Simulation summary

An O atom (bonded to 3 Ga; 3.07 Å from the defect) at an O vacancy holding one H (charge +1; as H on metal; the missing O was bonded to 3 Ga; nearest metals Ga at 1.9 Å, Ga at 1.9 Å, Ga at 2.2 Å, Ga at 3.2 Å and Ga at 3.4 Å) in amorphous Ga2O3 was studied in r²SCAN (remark: such values missed their lab check; a learned potential made the glass), where its quadrupole coupling C_Q of ¹⁷O equals 4.89 MHz and its field-gradient asymmetry η equals 0.43. Within PBEsol ΔSCF on r²SCAN+rVV10 geometries, a surface Ir atom (bonded to 9 Ir, and to Ru of the adsorbate; level with the adsorbate-free surface's top heavy atom; one of 3 alike) beside intact adsorbed RuCp2 on clean (111) surface of iridium (adsorbed at a surface density of 0.98 × 10¹⁴ per cm²) (remark: its lab check passed, but had no case like this; partly dissociated, with a bond stretched by over 18%; at best metastable, as a reacted form is lower) is found to have a core-level Ir 4f7/2 binding energy (from the Fermi level, calibrated to one measured line) of 60.49 eV and a core-level Ir 4f7/2 binding-energy shift (relative to the substrate's own line) of -0.32 eV. An In atom (bonded to 6 O at 2.07 to 2.53 Å) in amorphous In-Ga oxide (In:Ga = 3:1) (defect-free, quenched sample 6) was studied in r²SCAN with semicore states (remark: such values missed their lab check, which had only other elements; a learned potential made the glass; the sign means little, as η is near 1), where its quadrupole coupling C_Q of ¹¹⁵In equals -185 MHz. Within r²SCAN+rVV10, the reaction Co(C2H5)* + Cl* → CoCl(C2H5)(g) at the added Co atom (originally bonded to 4 Cl) on CoCl2(10-14) with one added CoCl2 unit (1.49 nm² cell) (remark: not checked against measurements; another spin state is close in energy) is found to have a desorption energy of the etch product of 1.74 eV. Within DD-r²SCAN, the N_O–Ta_Hf center in monoclinic HfO₂ (#14) (4-fold Hf-coordinated O site, mean distance 2.20 Å, total magnetic moment 1 μB for q = +1 and 0 μB for q = 0, metastable configuration for q = +1) (remark: one charge is never the lowest (negative U); the host also self-traps holes; such values missed their lab check) is found to have a vertical emission energy if radiative (hole capture at charge 0) of 0.50 eV and a vertical photoionization energy (hole release from charge +1) of 3.09 eV. the homogeneous gas-phase protolytic reaction between Ti(CH₃)Cl₃ and HI producing TiCl₃I and CH₄ was studied in ωB97X-D3(BJ), where its Ti-C distance (reacting bond in the first reactant) equals 2.01 Å, its Ti-C Mayer bond order (reacting bond in the first reactant) equals 1.20, its Hirshfeld charge on the Ti in the first reactant equals 0.45 e, its H-I distance (reacting bond in the second reactant) equals 1.61 Å and its H-I Mayer bond order (reacting bond in the second reactant) equals 0.99. Within r²SCAN, C on N's site with added H near the interface of pseudomorphic Al0.25Ga0.75N on GaN(0001) (3.6 Å into the Al0.25Ga0.75N from interface 1, the Ga face, (0001), of GaN against Al0.25Ga0.75N) (remark: one site in one model; not checked against measurements) is found to have a binding energy (positive if bound) relative to a free H atom (charge 0 before and after) of 3.33 eV, a binding energy (positive if bound) relative to a free H atom (Fermi level at the VBM of GaN) of 3.33 eV, a binding energy (positive if bound) relative to a free H atom (Fermi level at mid-gap of GaN) of 2.61 eV and a binding energy (positive if bound) relative to a free H atom (Fermi level at the CBM of GaN) of 1.43 eV. Ge on Si's site next to interstitial Na in alpha-quartz SiO2 (P3221) (net spin 1 μB at charge 0 and 0 μB at charge -1, in a metastable form at charge 0) was studied in r²SCAN + one-dimensional multiphonon theory with HSE06 coupling (remark: it has rearranged away from the named sites; one charge is never the lowest (negative U); from an extrapolated curve; other routes probably dominate; such values missed their lab check badly, and real capture can be far faster), where its direct multiphonon capture cross-section at 300 K (hole capture at charge -1) equals 2.6e-20 cm². Within LAK on r²SCAN geometries, an O atom (bonded to 2 Ga and 2 Zn; 3.54 Å from the defect) at interstitial H (charge +1; as a hydroxyl; nearest metals Zn at 2.3 Å, Ga at 2.5 Å, In at 2.6 Å, In at 3.4 Å and In at 3.4 Å) in non-crystalline In–Ga–Zn oxide with [In]:[Ga]:[Zn] = 4:1:1 (remark: such values missed their lab check; a learned potential made the glass; includes a lasting rearrangement of the glass) is found to have a quadrupole coupling C_Q of ¹⁷O of -3.63 MHz. IrCl(CO)₃ + CH₃ → Ir(CO)₃ + CH₃Cl (abstraction, gas phase) was studied in transition-state theory with Eckart tunneling on PW6B95-D3(BJ)//ωB97X-D3(BJ) (remark: not checked against measurements; strong spin-orbit coupling is left out), where its log10 of the rate constant in cm³ molecule⁻¹ s⁻¹ (100 °C, high-pressure limit) equals -20.7, its log10 of the rate constant in cm³ molecule⁻¹ s⁻¹ (200 °C, high-pressure limit) equals -18.9, its log10 of the rate constant in cm³ molecule⁻¹ s⁻¹ (300 °C, high-pressure limit) equals -17.8 and its log10 of the rate constant in cm³ molecule⁻¹ s⁻¹ (400 °C, high-pressure limit) equals -16.9. O at a vacancy of Pt near Pt on Al's site in Pt2Al3 (P-3m1) (replacing one 1a Al atom) was studied in GGA-PBEsol (remark: not checked against measurements), where its formation energy relative to that of interstitial O next to a vacancy of Al, vacancy on the 1a Al site equals -0.58 eV. Within HSE06-D3(BJ) on r²SCAN+rVV10 geometries, one F guest atom on suspended monolayer graphene with a V2 vacancy in which the 4 rim carbons are replaced by O (remark: r2SCAN+rVV10 missed the one such barrier measured; the atom probably desorbs more easily than it passes; partly strain, at r2SCAN+rVV10's lattice constant) is found to have a barrier to pass through the sheet from where it lands of 4.77 eV.